Calculated properties

RuPdSi2 (space group P21) by r²SCAN → mean distance from the Ru site to its 13 nearest neighbours 2.712 Å